Simulation summary

With GGA-PBE, we obtain for HfWGa6 (C2/m) a mean distance from the Hf site to its 12 nearest neighbours of 2.881 Å. Calculations on ordered HfSi0.5Ge0.5 (C2/m) with r²SCAN yield a mean distance from the Hf site to its 12 nearest neighbours of 2.984 Å.